Computed values

Ru2Al3 in I4/mmm, Ru on Al's site paired with one Al vacancy by r²SCAN + transition-state theory with r²SCAN vibrations (remark: this method missed its lab check on diffusion in compounds; its lowest form is Ru vacancy plus 2 × Ru on Al's site; a lower path may exist; uses lower magnetic states in which it wasn't relaxed) -> log10(D_defect,c / cm² s⁻¹) at 300 °C -22.8
In-Ga-O in the amorphous phase (In:Ga at. ratio 3:1), O atom (bonded to 2 In and 1 Ga; 2.89 Å from the defect) at an O vacancy holding two H (charge +2; as one H on metal and a hydroxyl; the missing O was bonded to 1 In and 2 Ga; nearest metals In at 1.8 Å, Ga at 1.8 Å, Ga at 2.7 Å, Ga at 2.9 Å and Ga at 3.5 Å) by r2SCAN (remark: such values missed their lab check; a learned potential made the glass) -> nuclear quadrupole coupling constant C_Q of ¹⁷O -5.13 MHz, asymmetry ηQ of the quadrupole coupling tensor 0.41